Q: What does LAK on r2SCAN geometries give for a Ga atom (neighbours O at 1.81, 1.84, 1.85 and 1.88 Å; nearest metal Ga at 3.04 Å; 4.34 Å from the defect) at an O vacancy (charge +1; the missing O was bonded to 2 Ga and 1 Zn; nearest metals Ga at 1.7 Å, Ga at 1.8 Å, Zn at 3.3 Å, Ga at 3.9 Å and In at 3.9 Å) in reduced-density amorphous InGaZnO4 (ρ = 5.24 g cm⁻³) (remark: not checked against measurements; a learned potential made the glass; the isotropic part lacks core polarization; this form is never the stable one in HSE06)?
A: The isotropic ⁶⁹Ga hyperfine coupling is 86.0 MHz, the principal ⁶⁹Ga hyperfine value (smallest in size) is 83.0 MHz, the principal ⁶⁹Ga hyperfine value (middle in size) is 83.0 MHz and the principal ⁶⁹Ga hyperfine value (largest in size) is 93.0 MHz.

Q: What does HSE06-D3(BJ)//r2SCAN+rVV10 give for the reaction AsH3(g) + H* → AsH2* + H2(g) (exchange with a surface group; the two bonds swap partners) at a surface Si atom that is rebonded to a step on H-covered Si(001)-2×1 with rebonded SB steps (4.73 nm² supercell) (remark: not checked against measurements)?
A: The adsorption energy before reaction (negative if bound) is -0.37 eV, the reaction energy (from the separated reactants to the separated products) is -0.50 eV, the reaction energy (from the separated reactants to the adsorbed products, before desorption) is -0.57 eV and the desorption energy of the gaseous product is 0.07 eV.

Q: What does r2SCAN+rVV10 on rev-vdW-DF2 geometries give for an ordered monolayer of the phosphonic acid C12H11O3P (R-PO(OH)2 → RPO3H* + H*, R = biphenyl-4-yl, H* on a surface anion) on adsorbate-free α-Al2O3(0001) (molecular coverage 5.11 nm⁻², 2 per periodic cell) (remark: not checked against measurements; protons moved, so the layer isn't quite the equation's product; includes a rearrangement of the surface)?
A: The reaction energy per molecule (from the uncoated surface and the gas, negative if favourable) is -4.36 eV.

Task: estimate the transition-state theory on r2SCAN+rVV10 result for MoCl5 adsorbed on SiO2 (amorphous, 4.1 surface F per nm²) (surface cell area 1.45 nm²) (remark: not checked against measurements; one patch of a glass that a learned potential made; the slab has a lower form).
Answer: Arrhenius activation energy of molecular desorption (250 °C) 0.56 eV, log10 of the prefactor of molecular desorption in s⁻¹ (250 °C) 17.2, log10 of the rate constant of molecular desorption in s⁻¹ (150 °C) 10.5, log10 of the rate constant of molecular desorption in s⁻¹ (250 °C) 11.8 and log10 of the rate constant of molecular desorption in s⁻¹ (350 °C) 12.7

Q: What does r2SCAN meta-GGA give for w-AlN with Ca at 12.5% of the metal sites and charge-balancing vacancies at 4.17% of the N sites (no applied stress, one SQS realization with cell contents Al42Ca6N46, uniformly poled (one domain)) (remark: not checked against measurements)?
A: The elastic constant C11 is 295 GPa, the elastic constant C12 is 118 GPa, the elastic constant C13 is 100 GPa, the elastic constant C33 is 280 GPa and the elastic constant C44 is 98 GPa.

Q: What does HSE06 (partly with r2SCAN force constants) + T-matrix and Boltzmann transport give for Pt on Mg's site in MgO in Fm-3m (neutral, 2 unpaired electrons, 1e20 defects/cm³) (remark: the same calculation in r2SCAN missed its lab check; leaves out scattering by the defect's spin or reorientation)?
A: The mean phonon-defect scattering rate (2 THz) is 9.5 ns⁻¹, the mean phonon-defect scattering rate (3 THz) is 280 ns⁻¹, the mean phonon-defect scattering rate (4 THz) is 280 ns⁻¹, the mean phonon-defect scattering rate (6 THz) is 60 ns⁻¹, the mean phonon-defect scattering rate (8 THz) is 47 ns⁻¹ and the mean phonon-defect scattering rate (12 THz) is 130 ns⁻¹.

Q: What does ωB97M-V//ωB97X-D3(BJ) give for the gas-phase electron-impact dissociative ionization SiHClBr + e⁻ → Cl⁺ + SiHBr + 2e⁻ (remark: not checked against measurements)?
A: The thermochemical threshold energy at 0 K is 16.22 eV.

Q: What does HSE06 hybrid DFT give for V_O near the a-SiO2/a-InGaZnO4 interface (at a depth of 5.6 Å in amorphous SiO2 from interface 1, 2-fold coordinated by Si) (remark: one site in one model)?
A: The net spin moment (charge state +1) is 1 μB, the shortest distance across the vacancy, Si-Si (charge state +1) is 4.19 Å and the largest Hirshfeld spin of one atom, on Si (charge state +1) is 0.71 μB.

Q: What does HSE06 + Boltzmann transport with a constant mean free path give for Hf2CuSi4 in Cmcm (r2SCAN structure, axes c < a < b) (remark: the same calculation in r2SCAN missed its lab check; so anisotropic that a polycrystal's value can lie far from the mean)?
A: The apparent carrier density from the size of the mean Hall coefficient at 295 K is 1.01 ×10²² cm⁻³ and the Hall mobility at 295 K per nm of mean free path is 2.68 cm²/(V s).

Task: estimate the r2SCAN+rVV10 result for one He atom on free-standing monolayer h-BN with a single N vacancy (the relaxed defect's two sides differ, and one is called the upper, at the transition state for passing through).
Answer: harmonic wavenumber of the guest with the sheet held still (highest mode) 1143 cm-1, harmonic wavenumber of the guest with the sheet held still (2nd highest mode) 572 cm-1 and imaginary wavenumber along the path with the sheet held still 396 cm-1

Q: What does r2SCAN meta-GGA give for Ce-doped Pca21 HfO2, 6.25% of cation sites, with (010)-layered dopants occupying adjacent cation planes in sequence (no applied stress, Hf30Ce2O64 model cell, single-domain crystal, axis convention: 1 the longest axis, 3 parallel to P on the fluorite-referenced branch) (remark: not checked against measurements)?
A: The elastic constant C44 is 94 GPa, the elastic constant C55 is 88 GPa and the elastic constant C66 is 128 GPa.

Q: What does RPBE on r2SCAN geometries give for a recoiling N atom in Si3N4 (β-Si3N4 structure, off the threefold axes, bonded to 3 Si, 182-atom cell at 0 K, kicked about 3° off [-1010], 55° from pointing at a bonded neighbour, on a line that passes 0.5 Å from the N atom 4.1 Å ahead, one trajectory after a recoil of 17.2 eV) (remark: not checked against measurements)?
A: The energy stored in the relaxed damage is 9.62 eV.

Task: estimate the r2SCAN meta-GGA result for Al-site Ru in the asymmetrical (1 -4 1)/(-11 -4 5) GB (Σ27, 35.4°) of RuAl with the CsCl structure (7.06 antisites per square nanometer, most stable of the structures examined) (remark: not checked against measurements).
Answer: segregation energy from a substitutional site in bulk RuAl (negative if bound) (mean per antisite atom) -0.47 eV

Q: What does rev-vdW-DF2 give for dissociation of adsorbed CH3N into CH2N* and H* on Si-terminated Mo5Si3(110)?
A: The C-H distance in the transition state (breaking bond) is 1.73 Å, the magnitude of the transition state's imaginary frequency (rigid slab) is 763 cm-1, the net Bader charge on the adsorbate in the transition state is -1.26 e and the zero-point correction to the forward barrier is -0.14 eV.

Task: estimate the r2SCAN meta-GGA result for an isolated [111] nanowire with a diameter of 0.48 nm, made of copper in Fm-3m (longitudinal transport at 300 K, 10 atoms per period) (remark: not checked against measurements; partly reconstructed from the ideal cut).
Answer: ballistic conductance (Fermi level shifted by -0.2 eV) 2.94 G₀, ballistic conductance (Fermi level shifted by -0.1 eV) 2.99 G₀, ballistic conductance (Fermi level shifted by +0.1 eV) 3.00 G₀ and ballistic conductance (Fermi level shifted by +0.2 eV) 2.99 G₀

Q: What does PBEsol on r2SCAN geometries give for dissolved Ti in Zr in P63/mmc (remark: the same calculation in r2SCAN missed its lab check on differences between solutes)?
A: The equilibrium activation energy of diffusion by vacancies, from its most stable site is 2.98 eV.

Task: estimate the r2SCAN+rVV10 result for the etch step HCl(g) → Cl (on 3 Co) + H (on 3 Co) (HCl breaking its H-Cl bond) on bare Co(0001) (0.84 nm² cell) (remark: not checked against measurements; no saddle was found; the barrier from the intact adsorbed state is unknown).
Answer: activation barrier (from the start of the path) 0.00 eV

Q: What does r2SCAN+rVV10 give for the band of the antisymmetric Si-H stretch of SiH3 bonded to Si (4 modes per cell) at the reacting site after the step Si2H6(g) → SiH3* + SiH3* (at the two atoms of one dimer (bare Si and bare Si)) on otherwise H-covered Si0.25Ge0.75(001)-2×1 (2.5 nm² cell) (remark: the product may have lower forms)?
A: The mean length of the stretching bonds is 1.486 Å and the Cartesian force constant between the bond's two atoms (along the bond) is 16.5 eV/Å².

Q: What does harmonic transition-state theory on optB88-vdW//rev-vdW-DF2 give for CH3NH2* → CH3* + NH2* on the Si-terminated HfSi(210) surface (b < c < a) (remark: the same calculation in rev-vdW-DF2 missed its lab check on barriers)?
A: The log10 of the forward rate constant in s⁻¹ (200 °C) is -8.6, the log10 of the forward rate constant in s⁻¹ (300 °C) is -4.9, the log10 of the forward rate constant in s⁻¹ (400 °C) is -2.3, the log10 of the backward rate constant in s⁻¹ (300 °C, per site at unit coverages) is -3.9 and the log10 of the reaction probability per collision from the gas (300 °C) is -8.6.

Task: estimate the optB88-vdW//rev-vdW-DF2 result for the reaction MoCl5* + SiI3* → MoCl4* + SiClI3* on Si-terminated tetragonal MoSi2(112) (remark: the same calculation in rev-vdW-DF2 missed its lab check; close to its periodic image, so may depend on the cell's size; a much lower path may exist; only an estimate, as no saddle converged; further bonds break past the saddle).
Answer: activation barrier from the separately adsorbed reactants 1.20 eV

Task: estimate the RPBE//r2SCAN+rVV10 result for the reaction In (second layer) + Si (top layer) → In (top layer) + Si (second layer) (direct exchange between the top two layers; the two bonded atoms swap places directly, with no adatom or vacancy to help) on clean silicon (001) 2×1 surface under an equibiaxial in-plane strain of −1.5% (2.29 nm² supercell) (remark: not checked against measurements; its electronic state is in doubt; the surface rearranged as it relaxed).
Answer: reaction energy -0.83 eV

Task: estimate the rev-vdW-DF2 result for the reaction Mo(N(CH3)2)4* → Mo(N(CH3)2)3* + N(CH3)2* on Mo(110) precovered with 11.4 O per nm² (supercell area of 1.75 nm²) (remark: this method missed its lab check on clean surfaces' barriers; the layer has a lower arrangement that the search missed; the saddle has no imaginary mode on a rigid slab; the layer rearranges into a higher form than its reference, and a lower one may exist; getting through the layer probably has a higher barrier).
Answer: energy of the transition state relative to the gas-phase reactant -1.93 eV

Q: What does r2SCAN+rVV10//rev-vdW-DF2 give for the reaction cyclo[C(C(CH2)(CH3))CHCHC(CH3)CHCH]* → cyclo[C(C(CH)(CH3))CHCHC(CH3)CHCH]* + H* on Ru(0001) (remark: the same calculation in rev-vdW-DF2 missed its lab check)?
A: The activation barrier from the adsorbed reactant is 0.46 eV and the energy of the transition state relative to the gas-phase reactant is -4.11 eV.

Task: estimate the r2SCAN+rVV10 result for layered hexagonal phase of GaN containing magnesium at 25% and zirconium at 25% of the cation sites, constrained to stay flat (zero pressure, one Ga24Mg12Zr12N48 SQS).
Answer: mean Bader charge of Ga 1.66 e, mean Bader charge of Mg 1.71 e, mean Bader charge of Zr 2.31 e and mean Bader charge of N -1.83 e

Task: estimate the ωB97M-V//ωB97X-D3(BJ) result for the gas-phase dissociative electron attachment e⁻ + Se(NHMe)2 → Se(NHMe)⁻ + NHMe (remark: not checked against measurements).
Answer: thermochemical threshold energy at 0 K 0.75 eV

Q: What does r2SCAN+rVV10 give for wz-AlN:Be,Ge with 8.33% Be and 8.33% Ge as percentages of all cation sites (zero pressure, one Al40Be4Ge4N48 SQS)?
A: The density is 3.520 g/cm³, the effective polar phonon frequency (perpendicular to c) is 654 cm-1 and the effective polar phonon frequency (along c) is 602 cm-1.

Task: estimate the RPBE//rev-vdW-DF2 result for the WF4/W(110) adsorption system (remark: the same calculation in rev-vdW-DF2 missed its lab check).
Answer: adsorption energy (negative if bound) -3.20 eV and formation energy (against W(s), HF(g) and H2(g)) -2.99 eV

Task: estimate the LAK on r2SCAN geometries result for O-substituted GaN (P63mc, N-site dopant fraction 2.78%, dopant concentration 1.2×10²¹ cm⁻³) (neutral dopants on a regular lattice, r2SCAN cell of the dopant-free crystal, SOC off) (remark: not checked against measurements).
Answer: Fermi level above the conduction band edge (undoped host with as many electrons in rigid bands) 1.299 eV and density of states at the Fermi level (undoped host with as many electrons in rigid bands) 2e+21 per eV per cm³

Q: What does ωB97M-V//PBE0-D3(BJ) give for the gas-phase reaction Co(acac)3 + NH3 → Co(NH2)(acac)2 + Hacac (acac: acetylacetonato) (remark: not checked against measurements; the saddle lies below the separated products; the products need a change of spin; a lower saddle may have been missed; the barrier from the reactants' complex may be much higher)?
A: The activation enthalpy at 298 K (one step, from separated reactants) is 112.5 kJ/mol, the Gibbs energy of activation at 298 K and 1 bar (one step, from separated reactants) is 154 kJ/mol, the Gibbs energy of activation at 500 K and 1 bar (one step, from separated reactants) is 182 kJ/mol and the Gibbs energy of activation at 700 K and 1 bar (one step, from separated reactants) is 210 kJ/mol.

Q: What does harmonic transition-state theory on r2SCAN+rVV10//rev-vdW-DF2 give for the reaction CoCl2* + Si* → CoCl* + SiCl* on Co/Si-terminated CoSi(100) (remark: the same calculation in rev-vdW-DF2 missed its lab check on barriers; the saddle is only one stage's, and another may be higher; the barrier may be too low, as DFT didn't follow the whole path; DFT didn't follow the whole path; the slab's lower magnetic state isn't used)?
A: The log10 of the forward rate constant in s⁻¹ (200 °C, per site at unit coverages) is 6.9, the log10 of the forward rate constant in s⁻¹ (300 °C, per site at unit coverages) is 8.1 and the log10 of the forward rate constant in s⁻¹ (400 °C, per site at unit coverages) is 9.0.

Q: What does LAK + Boltzmann transport give for L12 Al3Lu(111) under a thin melt-quenched TiN layer (layer of 43 atoms per nm², mean of 2 samples, 120 Å² surface cell) (remark: the same calculation in r2SCAN missed its lab check on pure metals; a learned potential made the layer; so thin a layer can crystallize, which makes the result depend on the cell)?
A: The diffuseness 1 - p of electron scattering (share of drift momentum lost, 0 if specular) is 0.829 and the added resistivity times thickness per surface of a thick film is 18.32 μΩ cm nm.

Q: What does CCSD(T)//ωB97X-D3(BJ) give for the gas-phase dissociative ionization e⁻ + PMe2(NCO) → PMe2⁺ + NCO + 2 e⁻ (remark: not checked against measurements)?
A: The thermochemical threshold energy at 0 K is 11.83 eV.